Calculated properties

Compound; Symmetry; System; Method; Remark; Result
orthorhombic Ca2Y2AgAuSe2Te4; Amm2; -; vdW-DF3-opt1; -; E_f -1.29 eV/atom
rhombohedral Ca3Sb2S4Te2; R-3m; (0001) plane strained biaxially by +1.5%; r2SCAN+D3(BJ); -; lowest optical phonon frequency at Γ (imaginary shown as negative) 24.42 cm-1
tetragonal Sr2PdAgN; P4/mmm; -; DFT-HSE06; without LO-TO splitting; highest phonon wavenumber at q = 0 (without LO–TO splitting) 568 cm-1
K2AgAuTe2; P-6m2; -; DFT-PBEsol; -; incompressibility 30 GPa